Calculated properties

crystal  space group  system  method  remark  average volume per atom [Å³ per atom]
Sr0.514Sn0.486Te  Fm-3m, cubic  random alloy  r2SCAN+rVV10  -  34.8
V0.778Ta0.222Si2  P6222, hexagonal  random alloy  r²SCAN  -  13.0
Zn0.125Cu0.875WO4  P2/c  random alloy  r²SCAN  The cell didn't keep the structure that is given, since it was strained by 7%, so its values are those of a distorted form  11.1
Ca0.625Sr0.375V4O9  P4/n  random alloy  r2SCAN+U  -  12.6
LaGa0.25Cu0.75O3  R-3c, rhombohedral  random alloy  r²SCAN  -  11.6
Rh0.508Ni0.492  Fm-3m, cubic  random alloy  r²SCAN  -  12.4
In2.5Ga4.5Te10  R32, rhombohedral  random alloy  r2SCAN+rVV10  -  33.3
NbMoS4  Cmm2, orthorhombic  -  r2SCAN+rVV10  -  19.0